We ran transition-state theory on optB88-vdW//r²SCAN+rVV10 on the reaction aniline → NHPh* + H* (by N-H scission, opening one of the surface's Si-O bonds) on amorphous SiO₂ functionalized with 4.1 Si-CH₃ groups per square nanometer (1.45 nm² periodic slab, gas held at 10 Pa) (remark: r2SCAN+rVV10 missed its lab check on sticking probabilities; may include the release of crowding strain; one patch of a glass that a learned potential made; the product can fall back, so it assumes a further step that takes 1 s; the saddle covers only part of the step; the slab may have a lower form) and found that its log10 of the net turnover frequency in s⁻¹ at 150 °C, neglecting competing reactions is -9.4, its log10 of the net turnover frequency in s⁻¹ at 250 °C, neglecting competing reactions is -10.2, its log10 of the net turnover frequency in s⁻¹ at 350 °C, neglecting competing reactions is -10.8 and its log10 of the net turnover frequency in s⁻¹ at 450 °C, neglecting competing reactions is -11.2.

We ran transition-state theory on r²SCAN+rVV10 on the reaction [C2H3O2]* + Hf(MeCp)2Me(OMe) → Me* + [C2H3O2]Hf(MeCp)2(OMe)* (Hf(MeCp)2Me(OMe) = methoxo(methyl)bis(methylcyclopentadienyl)hafnium) at a full inhibitor layer of acetic acid (bound by AcOH → C2H3O2* + ½ H2; 6.7 per nm²) on bare Cu(111) (1.48 nm² cell, gas at 10 Pa) (remark: not checked against measurements; a higher saddle may lie on the way; a product has no bond to the surface, and might desorb; an unconfirmed saddle; with estimated vibrations) and found that its log10 of the net turnover frequency in s⁻¹ at 150 °C, neglecting competing reactions is -26.2, its log10 of the net turnover frequency in s⁻¹ at 250 °C, neglecting competing reactions is -21.9 and its log10 of the net turnover frequency in s⁻¹ at 350 °C, neglecting competing reactions is -18.9.

We ran transition-state theory on HSE06-D3(BJ)//r²SCAN+rVV10 on the reaction O-H* + MoO2(acac)2 → O-MoO(OH)(acac)2* (MoO2(acac)2 = bis(acetylacetonato)dioxomolybdenum) on amorphous TiO₂ with 4.1×10¹⁴ OH/cm² (1.46 nm² periodic slab, gas held at 10 Pa) (remark: r2SCAN+rVV10 missed its lab check on sticking probabilities; a higher saddle may lie on the way; a lower path may exist; a lower, reacted state exists; one patch of a glass that a learned potential made; the product can fall back, so it assumes a further step that takes 1 s; with estimated vibrations) and found that its log10 of the net turnover frequency in s⁻¹ at 150 °C, neglecting competing reactions is -9.5, its log10 of the net turnover frequency in s⁻¹ at 250 °C, neglecting competing reactions is -7.9, its log10 of the net turnover frequency in s⁻¹ at 350 °C, neglecting competing reactions is -8.5 and its log10 of the net turnover frequency in s⁻¹ at 450 °C, neglecting competing reactions is -9.7.

When the reaction O-H* + Mo(NtBu)2(NMe2)2 → O-Mo(NtBu)2(NMe2)* + HNMe2 (Mo(NtBu)2(NMe2)2 = bis(tert-butylimido)bis(dimethylamido)molybdenum) on amorphous Ta₂O₅ with 4.7×10¹⁴ OH/cm² (1.27 nm² periodic slab, gas held at 10 Pa) is calculated with transition-state theory on r²SCAN+rVV10 (remark: this method missed its lab check on sticking probabilities; a lower, reacted state exists; an upper limit; crowded by its periodic images; no saddle was found; one patch of a glass that a learned potential made; the slab has a lower form), the log10 of the net turnover frequency in s⁻¹ at 150 °C, neglecting competing reactions is 4.2, the log10 of the net turnover frequency in s⁻¹ at 250 °C, neglecting competing reactions is 4.1, the log10 of the net turnover frequency in s⁻¹ at 350 °C, neglecting competing reactions is 4.1 and the log10 of the net turnover frequency in s⁻¹ at 450 °C, neglecting competing reactions is 4.0.

When the reaction Ru(tmm)(CO)3 → Ru(tmm)(CO)2* + CO* (Ru(tmm)(CO)3 = tricarbonyl(trimethylenemethane)ruthenium) at a full inhibitor layer of pivalic acid (bound by tBuCOOH → C5H9O2* + ½ H2; 3.9 per nm²), less one molecule per cell, on pristine (100) surface of TiN (1.78 nm² periodic slab, gas held at 10 Pa) is calculated with transition-state theory on r²SCAN+rVV10 (remark: not checked against measurements; from a constrained structure, not a true saddle; the product can fall back, so it assumes a further step that takes 1 s; with estimated vibrations), the log10 of the net turnover frequency in s⁻¹ at 150 °C, neglecting competing reactions is -33.7, the log10 of the net turnover frequency in s⁻¹ at 250 °C, neglecting competing reactions is -29.9 and the log10 of the net turnover frequency in s⁻¹ at 350 °C, neglecting competing reactions is -27.2.

When the reaction MoO2Cl2 → MoO2Cl* + Cl* at a full inhibitor layer of methanethiol (bound by MeSH → CH3S* + ½ H2; 7.8 per nm²) on Mo(110) (clean surface) (1.54 nm² periodic slab, gas held at 10 Pa) is calculated with transition-state theory on rev-vdW-DF2//r²SCAN+rVV10 (remark: not checked against measurements; a product has no bond to the surface, and might desorb; an inhibitor lifts off the surface, over an unknown barrier; an unconfirmed saddle; includes a rearrangement of the surface; the adsorbed precursor is ionized, so this holds only at about one per cell; the inhibitors move aside, over an unknown barrier; the product can fall back, so it assumes a further step that takes 1 s; with estimated vibrations), the log10 of the net turnover frequency in s⁻¹ at 250 °C, neglecting competing reactions is -8.5, the log10 of the net turnover frequency in s⁻¹ at 400 °C, neglecting competing reactions is -9.8 and the log10 of the net turnover frequency in s⁻¹ at 550 °C, neglecting competing reactions is -10.6.

We ran transition-state theory on rev-vdW-DF2//r²SCAN+rVV10 on the reaction SiH2(NEt2)2 → SiH2(NEt2)2* (between the inhibitors; SiH2(NEt2)2 = bis(diethylamino)silane) at a full inhibitor layer of (dimethylamino)trimethylsilane (bound by SiMe3(NMe2) → SiC5H14N* + ½ H2; 1.9 per nm²) on Ru(0001) (clean surface) (1.57 nm² periodic slab, gas held at 10 Pa) (remark: not checked against measurements; from a constrained structure, not a true saddle; other bonds change too; the inhibitors move aside, over an unknown barrier; the top may be a constrained point on the way into the layer; with estimated vibrations) and found that its log10 of the net turnover frequency in s⁻¹ at 150 °C, neglecting competing reactions is -7.0, its log10 of the net turnover frequency in s⁻¹ at 250 °C, neglecting competing reactions is -6.3 and its log10 of the net turnover frequency in s⁻¹ at 350 °C, neglecting competing reactions is -5.9.

We ran transition-state theory on optB88-vdW//r²SCAN+rVV10 on the reaction Mo(CO)6 → Mo(CO)5* + CO at a full inhibitor layer of methanethiol (bound by MeSH + OH* → CH3S* + H2O; 4.5 per nm²) on amorphous Al2O3 with 7.2 OH per nm² (1.11 nm² cell, gas at 10 Pa) (remark: not checked against measurements; from a constrained structure, not a true saddle; one patch of a glass that a learned potential made; the slab has a lower form; with estimated vibrations) and found that its log10 of the net turnover frequency in s⁻¹ at 150 °C, neglecting competing reactions is -23.0, its log10 of the net turnover frequency in s⁻¹ at 250 °C, neglecting competing reactions is -18.6 and its log10 of the net turnover frequency in s⁻¹ at 350 °C, neglecting competing reactions is -15.5.

When the reaction APTES → Si(OEt)2(C3H8N)* + OEt* (APTES = (3-aminopropyl)triethoxysilane) on W(110) (clean surface) (1.13 nm² periodic slab, gas held at 10 Pa) is calculated with transition-state theory on optB88-vdW//r²SCAN+rVV10 (remark: r2SCAN+rVV10 missed its lab check on sticking probabilities), the log10 of the net turnover frequency in s⁻¹ at 150 °C, neglecting competing reactions is 4.2, the log10 of the net turnover frequency in s⁻¹ at 250 °C, neglecting competing reactions is 4.2, the log10 of the net turnover frequency in s⁻¹ at 350 °C, neglecting competing reactions is 4.2 and the log10 of the net turnover frequency in s⁻¹ at 450 °C, neglecting competing reactions is 4.1.

We ran transition-state theory on rev-vdW-DF2//r²SCAN+rVV10 on the reaction Ru(EtCp)2 → C14H17Ru* + H* (by C-H scission; Ru(EtCp)2 = bis(ethylcyclopentadienyl)ruthenium) at a full inhibitor layer of butanethiol (bound by BuSH → C4H9S* + ½ H2; 6.1 per nm²) on bare Co(0001) (1.47 nm² cell, gas at 10 Pa) (remark: not checked against measurements; a surface atom is drawn up, over an unknown barrier; from a constrained structure, not a true saddle; the final products' energy is unknown; with estimated vibrations) and found that its log10 of the net turnover frequency in s⁻¹ at 150 °C, neglecting competing reactions is -57.1, its log10 of the net turnover frequency in s⁻¹ at 250 °C, neglecting competing reactions is -46.4 and its log10 of the net turnover frequency in s⁻¹ at 350 °C, neglecting competing reactions is -39.2.

When the reaction Ru(dmbd)(CO)2* + H2 → Ru(dmbd)(CO)(H2)* + CO (with the co-reactant's H-H bond parted) on amorphous Si3N4 with 4.3 NH2 and 4.3 NH per nm², carrying the product of Ru(dmbd)(CO)3 → Ru(dmbd)(CO)2* + CO (1.16 nm² periodic slab, gas held at 10 Pa) is calculated with transition-state theory on optB88-vdW//r²SCAN+rVV10 (remark: not checked against measurements; its edge-sharing tetrahedra may be unusually reactive; one patch of a glass that a learned potential made; the ligand could probably leave far faster unaided; the slab has a lower form; with estimated vibrations), the log10 of the net turnover frequency in s⁻¹ at 150 °C, neglecting competing reactions is -21.5, the log10 of the net turnover frequency in s⁻¹ at 250 °C, neglecting competing reactions is -16.9, the log10 of the net turnover frequency in s⁻¹ at 350 °C, neglecting competing reactions is -13.8 and the log10 of the net turnover frequency in s⁻¹ at 450 °C, neglecting competing reactions is -11.5.

When the reaction Si2H6 → SiH3* + SiH3* on clean (100) surface of Si₀.₅Ge₀.₅ with p(2×2) ordering of buckled dimers (1.22 nm² periodic slab, gas held at 10 Pa) is calculated with transition-state theory on optB88-vdW//r²SCAN+rVV10 (remark: r2SCAN+rVV10 missed its lab check on sticking probabilities; a lower path may exist; one random arrangement of the alloy; with estimated vibrations), the log10 of the net turnover frequency in s⁻¹ at 150 °C, neglecting competing reactions is -3.2, the log10 of the net turnover frequency in s⁻¹ at 250 °C, neglecting competing reactions is -2.6, the log10 of the net turnover frequency in s⁻¹ at 350 °C, neglecting competing reactions is -2.3 and the log10 of the net turnover frequency in s⁻¹ at 450 °C, neglecting competing reactions is -2.0.

When the reaction C4H10O3P* + H* → BuPO3H2 at a full inhibitor layer of butylphosphonic acid (bound by BuPO3H2 + OH* → PC4H10O3* + H2O; 3.3 per nm²) on amorphous HfO₂ with 6.7×10¹⁴ OH/cm² (1.19 nm² of surface per supercell) is calculated with transition-state theory on HSE06-D3(BJ)//r²SCAN+rVV10 (remark: r2SCAN+rVV10 missed its lab check on layers' densities and losses; an unconfirmed saddle; one patch of a glass that a learned potential made; other bonds change too; the loss may only thin the layer; with estimated vibrations), the log10 of the net turnover frequency in s⁻¹ at 150 °C, neglecting competing reactions is -25.7, the log10 of the net turnover frequency in s⁻¹ at 250 °C, neglecting competing reactions is -16.7, the log10 of the net turnover frequency in s⁻¹ at 350 °C, neglecting competing reactions is -10.7 and the log10 of the net turnover frequency in s⁻¹ at 450 °C, neglecting competing reactions is -6.3.

When the reaction O-H* + MoO2Cl2 → O-MoO2Cl* + HCl at a full inhibitor layer of trimethoxy(propyl)silane (bound by Si(nPr)(OMe)3 + H* → SiC5H13O2* + CH4O; 2.3 per nm²) on hydroxylated m-ZrO₂(1̄11), bridging OH coverage 4.5 nm⁻² (1.33 nm² periodic slab, gas held at 10 Pa) is calculated with transition-state theory on r²SCAN+rVV10 (remark: not checked against measurements; no saddle was found; other bonds change too; the products lie above the transition state; with estimated vibrations), the log10 of the net turnover frequency in s⁻¹ at 250 °C, neglecting competing reactions is -5.6, the log10 of the net turnover frequency in s⁻¹ at 400 °C, neglecting competing reactions is -4.4 and the log10 of the net turnover frequency in s⁻¹ at 550 °C, neglecting competing reactions is -3.6.

We ran transition-state theory on optB88-vdW//r²SCAN+rVV10 on the reaction MoCl5 → MoCl4* + Cl* at a full inhibitor layer of aniline (bound by aniline + OH* → C6H6N* + H2O; 2.7 per nm²) on OH-terminated a-MoO₃ (4.1 OH/nm²) as a model for molybdenum native oxide (1.46 nm² periodic slab, gas held at 10 Pa) (remark: not checked against measurements; a structure isn't fully relaxed; from a constrained structure, not a true saddle; one patch of a glass that a learned potential made; the product can fall back, so it assumes a further step that takes 1 s; with estimated vibrations) and found that its log10 of the net turnover frequency in s⁻¹ at 250 °C, neglecting competing reactions is -3.6, its log10 of the net turnover frequency in s⁻¹ at 400 °C, neglecting competing reactions is -5.9 and its log10 of the net turnover frequency in s⁻¹ at 550 °C, neglecting competing reactions is -7.2.

When the reaction SiMe3(NMe2) → SiMe3* + NMe2* (opening one of the surface's Si-Si bonds; SiMe3(NMe2) = (dimethylamino)trimethylsilane) on Si(100)-(2×1) with two H per dimer, one on each dimer atom (1.18 nm² periodic slab, gas held at 10 Pa) is calculated with transition-state theory on rev-vdW-DF2//r²SCAN+rVV10 (remark: this method missed its lab check on sticking probabilities; the product can fall back, so it assumes a further step that takes 1 s; with estimated vibrations), the log10 of the net turnover frequency in s⁻¹ at 150 °C, neglecting competing reactions is -22.1, the log10 of the net turnover frequency in s⁻¹ at 250 °C, neglecting competing reactions is -18.2, the log10 of the net turnover frequency in s⁻¹ at 350 °C, neglecting competing reactions is -16.3 and the log10 of the net turnover frequency in s⁻¹ at 450 °C, neglecting competing reactions is -16.0.